Computed values

We ran DD-r²SCANH on C8H6I4 [P-1] (at 3 GPa) and found that its theoretical bandgap energy is 3.5 eV.